DFT results

Crystal & Symmetry & Functional & Calculated E$_{g}$ [eV] \\
\hline
Sc$_{5}$NS$_{4}$ & I4/m, #87 & r2SCAN & 0.00 \\
Hf$_{2}$AcLiN$_{4}$ & Cmcm, #63 & HSE06 & 0.92 \\
Ta$_{3}$SiS$_{6}$ & P6$_{3}$/mcm, #193 & HSE06 & 0.00 \\
CrTa3Se6 & P6322 & HSE06 & 0.00 \\
KTP-type RbSnO$_{5}$As & - & HSE06 & 4.21 \\
PdBa$_{2}$O$_{4}$ & I4/mmm, #139 & HSE06 & 0.00 \\
Sn$_{3}$CaBr$_{8}$ & R$\bar{3}$m, #166 & HSE06 & 3.01 \\
ScCaNaCl$_{6}$ & P$\bar{3}$1c, #163 & r²SCAN+rVV10 & 4.34 \\
Nb$_{2}$CoS$_{4}$ & Pnnm, #58 & HSE06 & 0.21 \\
LaTl$_{2}$RbCl$_{6}$ & R3, #146 & HSE06 & 5.25 \\
Ca5Ge2Te2 & Cmce & HSE06 & 1.51 \\
Tl$_{5}$IBr$_{4}$ & I4/mmm, #139 & HSE06 & 2.26 \\
C3H7MgNO7 & P212121 & HSE06 & 6.66 \\
LaIrPdGe2 & P4/nmm & r2SCAN & 0.00 \\
BaK$_{5}$I$_{6}$ & C2/m, #12 & r²SCAN+rVV10 & 0.00 \\
RhRu & P$\bar{3}$m1, #164 & r2SCAN & 0.00 \\